DFT results

DFT-HSE06 gives Sc6Al2CO (Fm-3m) a lowest zone-center optical phonon frequency (negative if imaginary) of 117.6 cm⁻¹.

DFT-PBEsol predicts that CdSnPAs (R3m) has a mean atomic volume of 26.6 Å3/atom.

DFT-PBEsol gives Ag2CdSiSeTe3 (Cm) (remark: without LO-TO splitting) a highest Γ-point phonon frequency of 367 cm⁻¹.

PET-OMat-S (machine-learned potential) gives Ti2Nb3N5 (P-6m2) a modulus of rigidity (Hill average) of 187.0 GPa, a Young's modulus E in the Hill approximation of 461.1 GPa, a C11 of 537.9 GPa, a C12 of 157.0 GPa, a C13 of 127.8 GPa and a C33 of 702.1 GPa.

DFT (LDA) predicts that Re3S5Se (P3m1) (remark: doubtful: it relaxed to a cell whose proportions differ from the given one's by over 8%) has an E_f of -0.42 eV atom⁻¹.

DFT-PBEsol predicts that Sc2Hf2O7 (C2/m) has an orientationally averaged effective hole mass (harmonic average) of 1.899 m₀.

r²SCAN+D3(BJ) gives SnPt2S4Se2 (P3m1) (+3% uniaxial strain along [1-100], other dimensions held) a mean nearest-neighbour distance of 2.488 Å, a shortest Se–neighbor distance in the first coordination shell of 2.487 Å and a longest center-to-vertex distance in the Se coordination polyhedron of 2.696 Å.

PET-OMat-S (machine-learned potential) gives Ti4C2SbTe (P-6m2) an E_f of -0.74 eV atom⁻¹.